First-principles data

Task: estimate the LAK on r2SCAN geometries result for an O atom (bonded to 2 In and 2 Zn at 2.01 to 2.23 Å) in amorphous multicomponent oxide with In, Ga and Zn cations in a mole ratio of 2:1:2 (defect-free, quenched sample 2) (remark: such values missed their lab check; a learned potential made the glass).
Answer: quadrupole coupling C_Q of ¹⁷O -2.80 MHz

Task: estimate the LDA result for polar orthorhombic (Pca21) Hf0.5Zr0.5O2 with La on 6.25% of the cation sites and compensating vacancies on 1.56% of the O sites ((111) film at +2% biaxial strain, one quasi-random Hf15Zr15La2O63 cell, single domain, axis 1 the long one and 3 along the polarization as counted from fluorite) (remark: not checked against measurements).
Answer: piezoelectric constant e33 -1.49 C/m², piezoelectric constant e31 -1.85 C/m², piezoelectric constant e32 -1.90 C/m², piezoelectric constant e15 -0.23 C/m² and piezoelectric constant e24 0.76 C/m²

Q: What does transition-state theory on rev-vdW-DF2//r2SCAN+rVV10 give for the reaction MoO2Cl2 → MoO2Cl* + Cl* at a full inhibitor layer of methanethiol (bound by MeSH → CH3S* + ½ H2; 7.8 per nm²) on bare Mo(110) surface (1.54 nm² cell, gas at 10 Pa) (remark: not checked against measurements; an inhibitor lifts off the surface, over an unknown barrier; an unconfirmed saddle; includes a rearrangement of the surface; the adsorbed precursor is ionized, so this holds only at about one per cell; the inhibitors move aside, over an unknown barrier; with estimated vibrations)?
A: The log10 of the rate constant of the reaction from the adsorbed state in s⁻¹ (400 °C) is 4.6.

Task: estimate the r²SCAN result for interstitial O in amorphous In-Ga oxide (In:Ga = 2:1) (charge 0, as a peroxide ion, with O bonded to Ga at 1.90 Å, In at 2.28 Å, and O bonded to Ga at 1.89 Å, In at 2.48 Å) (remark: a learned potential made the glass).
Answer: O-O bond length 1.494 Å, highest harmonic wavenumber of the defect's atoms, with the host held 867 cm-1 and mean Bader charge of that O -0.71 e

Q: What does a mean-field microkinetic model on optB88-vdW//rev-vdW-DF2 (worse than guessing on published processes) give for the TiCl₄/purge/Si₃H₈/purge sequence for thermal TiSi₂ ALD on C54-TiSi₂(111) with Si termination (doses: 10 Pa for 2 s then 100 Pa for 10 s, with 5 s purges) (remark: this model missed its lab check; saturation is unsure, as dense layers rebuild the surface; no growth of TiSi2; that may be false, as this functional puts deposition too far uphill)?
A: The net Si growth per cycle (100 °C) is 0.00 atoms/nm², the net Ti growth per cycle (100 °C) is 0.00 atoms/nm², the net Si growth per cycle (200 °C) is 0.0099 atoms/nm², the net Ti growth per cycle (200 °C) is 0.00 atoms/nm², the net Si growth per cycle (300 °C) is 0.067 atoms/nm² and the net Ti growth per cycle (300 °C) is 0.034 atoms/nm².

Task: estimate the scalar-relativistic CCSD(T) result for the isolated neutral Ga–Y diatomic system (lowest electronic state found, relative to the separate atoms) (remark: not checked against measurements).
Answer: interaction energy (0.4 Å apart) 3662.2 eV, interaction energy (0.45 Å apart) 2607.2 eV, interaction energy (0.5 Å apart) 1914.8 eV, interaction energy (0.6 Å apart) 1066.3 eV, interaction energy (0.7 Å apart) 587.5 eV and interaction energy (0.8 Å apart) 345.9 eV

Q: What does transition-state theory on HSE06-D3(BJ)//r2SCAN+rVV10 give for the reaction O-H* + Sn(OMe)4 → O-Sn(OMe)3* + MeOH (first ligand exchange) on hydroxylated (0001) surface of wurtzite-type ZnO, bearing 5.6 bridging OH groups per square nanometre (1.08 nm² cell) (remark: r2SCAN+rVV10 missed its lab check on barriers; other bonds change too; the polar slab has an unscreened field; the products lie above the transition state)?
A: The log10 of the rate constant of crossing the barrier in s⁻¹ (from the adsorbed state, 100 °C) is 6.2, the log10 of the rate constant of crossing the barrier in s⁻¹ (from the adsorbed state, 200 °C) is 7.8, the log10 of the rate constant of crossing the barrier in s⁻¹ (from the adsorbed state, 300 °C) is 8.8 and the log10 of the rate constant of crossing the barrier in s⁻¹ (from the adsorbed state, 400 °C) is 9.6.

Q: What does PBE0-D3(BJ)/SMD//B3LYP-D4 with no outer waters give for the aqueous conversion of [FeF2(OH)(H2O)3] (distorted octahedral, sextet) to [FeF2(OH)(H2O)] (tetrahedral, sextet) (balanced by liquid water) (remark: not checked against measurements)?
A: The standard Gibbs energy change at 25 °C is 1.5 kJ/mol.

Q: What does r2SCAN+rVV10//rev-vdW-DF2 give for the reaction H2* + Cl* → HCl* + H* on Al-terminated γ-TiAl(110) (remark: the same calculation in rev-vdW-DF2 missed its lab check; a lower path, on which other bonds change too, may exist; the slab's lower magnetic state isn't used)?
A: The activation barrier from the separately adsorbed reactants is 1.53 eV.

Q: What does PBEsol on r2SCAN geometries give for Rh at an Zr site in a-ZrB₂ (mean over sites) (remark: not checked against measurements; a learned potential made the glass)?
A: The substitution energy (against bulk Rh and bulk Zr) is 1.41 eV.

Task: estimate the HSE06 on r2SCAN geometries result for a Ga atom (bonded to 4 O at 1.81 to 1.96 Å) in non-crystalline Ga-Zn oxide of metal composition Ga:Zn = 5:1 (defect-free, quenched sample 1) (remark: such values missed their lab check; a learned potential made the glass).
Answer: quadrupole coupling C_Q of ⁷¹Ga 17.9 MHz

Q: What does transition-state theory on r2SCAN+rVV10 give for the reaction [C5HF6O2]* + RuO4 → [C5HF6O2]O2RuO2* at a full inhibitor layer of hexafluoroacetylacetone (enol) (bound by Hhfac + NH2* → C5HO2F6* + NH3; 1.7 per nm²) on a-Si₃N₄ with 4.3 NH₂/nm² and 4.3 NH/nm² (1.16 nm² cell, gas at 10 Pa) (remark: not checked against measurements; its edge-sharing tetrahedra may be unusually reactive; one patch of a glass that a learned potential made; the slab has a lower form; with estimated vibrations)?
A: The Arrhenius activation energy of the reaction from the adsorbed state (250 °C) is 0.48 eV, the log10 of the prefactor of the reaction from the adsorbed state in s⁻¹ (250 °C) is 11.8, the log10 of the rate constant of the reaction from the adsorbed state in s⁻¹ (250 °C) is 7.2 and the log10 of the forward rate per site in s⁻¹, ignoring the reverse reaction (250 °C) is -0.3.

Task: estimate the HSE06 + one-dimensional multiphonon theory result for a missing La atom in A-type La₂O₃ (net spin 1 μB at charge 0 and 0 μB at charge -1, in a metastable form at charge 0) (remark: the same atoms are lower as another defect; the host also self-traps holes; from an extrapolated curve; other routes probably dominate; near or past the s-wave limit, so it only shows fast capture; such values missed their lab check badly, and real capture can be far faster).
Answer: direct multiphonon capture cross-section at 300 K (hole capture at charge -1) 6.3e-15 cm², direct multiphonon capture cross-section at 150 K (hole capture at charge -1) 8.5e-15 cm², direct multiphonon capture cross-section at 450 K (hole capture at charge -1) 5e-15 cm², direct multiphonon capture coefficient at 300 K (hole capture at charge -1) 4.9e-08 cm³/s and activation energy of the capture cross-section near 300 K (hole capture at charge -1) -0.01 eV

Task: estimate the LAK on r2SCAN geometries result for an O atom (bonded to 3 Ga; to 2 Ga without the defect; 3.64 Å from the defect) at interstitial H (charge -1; as a hydroxyl; nearest metals Ga at 2.5 Å, Ga at 2.6 Å, Zn at 2.6 Å, Ga at 2.8 Å and Zn at 2.9 Å) in amorphous InGaZnO₄ quenched at 270 K/ps (remark: such values missed their lab check; a learned potential made the glass; it may ionize in a larger cell; metals trap two of the electrons, and in HSE06 such forms are almost never as stable as charge +1).
Answer: quadrupole coupling C_Q of ¹⁷O 4.93 MHz

Q: What does LC-ωPBE-D3(BJ)/SMD//B3LYP-D4 give for HF₂⁻ attack on Zn(OH)(H₂O)₂–OGa(OH)₂(H₂O) with Zn–O bond rupture in water (molecular model of indium, gallium, zinc or tin oxides such as IGZO or ITO) (3 further explicit waters, etchant at 1 mol/L, an alternative to the lowest path found, a path on which the metal first binds the new group) (remark: this method missed its lab check; the metal has fewer neighbors than in many solids, so may react far more easily than its film; the metal may hold too few waters; ωB97M-V's barriers on metals are below measured ones; forms with a further bridge, which can be much lower, were left out)?
A: The Gibbs energy barrier at 25 °C (largest rise from the reactants or any minimum reached first) is 27.6 kJ/mol.

Q: What does r²SCAN give for a complex of a C dopant on an O site and an interstitial H atom in alpha-quartz SiO₂ (charge -1, C1 symmetry, local vibrational mode: the highest of 2, mainly a stretch of C-H)?
A: The share of the mode's kinetic energy (on the defect's H) is 0.93, the share of the mode's kinetic energy (on the defect's C) is 0.07 and the angle of the motion from the c axis (for the defect's H) is 83 degrees.

Q: What does transition-state theory on optB88-vdW//r2SCAN+rVV10 (no better than guessing on published processes) give for the initial uptake of MoCl5 after the inhibitor aniline (100 Pa; a full layer wherever it stays) on bare Mo(110) surface versus the β-Si₃N₄(0001) surface with 6.0 OH per nm² and 6.0 NH per nm² (precursor at 10 Pa) (remark: r2SCAN+rVV10 missed its lab check on sticking probabilities; first steps on ideal surfaces, not a film's selectivity; the slab has a lower form; this approach missed its lab check on selectivity; uptake on hydroxylated Si3N4 may be too high)?
A: The log10 of the uptake rate on Mo(110) over that on hydroxylated Si3N4 (550 °C) is 2.2.

Q: What does PBE0-D3(BJ) give for the gas-phase reaction Hf(OtBu)4 + HF → HfF(OtBu)3 + tBuOH (remark: not checked against measurements; the saddle lies below the separated products; the reactants first form a complex; the barrier from the reactants' complex may be much higher)?
A: The activation enthalpy at 298 K (one step, from separated reactants) is -47.2 kJ/mol and the activation entropy at 298 K and 1 bar (one step, from separated reactants) is -181 J/(mol K).

Q: What does RPBE ΔSCF on r2SCAN+rVV10 geometries give for a Ru atom (bonded to 4 O) of intact adsorbed RuO4 on pristine W(110) (coverage 0.88 per nm²) (remark: not checked against measurements; partly dissociated, with a bond stretched by over 18%; at best metastable, as a reacted form is lower; less sure for a transition metal in a compound)?
A: The core-level Ru 3d5/2 binding-energy shift (relative to Ru bonded to 4 O in gaseous RuO4, after adding the adsorbate-free surface's work function) is -9.50 eV.

Q: What does r2SCAN-D4//ωB97X-D3(BJ) give for the gas-phase dissociative ionization e⁻ + ZnCl2(CO) → ZnCl(CO)⁺ + Cl + 2 e⁻ (remark: not checked against measurements)?
A: The thermochemical threshold energy at 0 K is 11.62 eV.

Task: estimate the PBE0-D3(BJ)/SMD//B3LYP-D4 with no outer waters result for the aqueous conversion of [CeBr(H2O)8]²⁺ (tricapped trigonal prismatic, doublet) to [CeBr(H2O)7]²⁺ (dodecahedral, doublet) (balanced by liquid water) (remark: not checked against measurements).
Answer: standard Gibbs energy change at 25 °C -0.8 kJ/mol

Task: estimate the r2SCAN-D4//ωB97X-D3(BJ) result for the gas-phase ion-pair formation e⁻ + PtCp(OH) → PtCp⁺ + OH⁻ + e⁻ (remark: not checked against measurements; a ground state's spin is unsure).
Answer: thermochemical threshold energy at 0 K 9.45 eV

Q: What does PBE0-D3(BJ) give for gaseous TaCl4(NHiPr)?
A: The dipole moment is 3.62 D, the HOMO energy is -8.16 eV, the theoretical HOMO-LUMO gap is 4.97 eV, the zero-point energy is 304.2 kJ/mol, the standard entropy at 298 K is 502 J/(mol K) and the harmonic wavenumber of the strongest infrared band is 358 cm-1.

Q: What does PBEsol ΔSCF on r2SCAN geometries give for a Mo atom (bonded to 1 O at 2.16 Å and 8 Mo at 2.56 to 3.14 Å; in the electrode's outer plane) in a stack of amorphous SiO₂ layer between (110)-oriented molybdenum electrodes with an additional 1.8 oxygen atoms per square nanometre (remark: atoms' shifts narrowly missed their lab check; one small model of the interface; the stack has a lower, rebuilt form)?
A: The core-level Mo 3d5/2 binding energy (from the Fermi level, calibrated to one measured line) is 227.96 eV, the core-level Mo 3d binding-energy shift (relative to the mean line inside the electrode) is -0.16 eV, the initial-state part of the Mo 3d shift (relative to the mean line inside the electrode) is -0.02 eV and the final-state (screening) part of the Mo 3d shift (relative to the mean line inside the electrode) is -0.14 eV.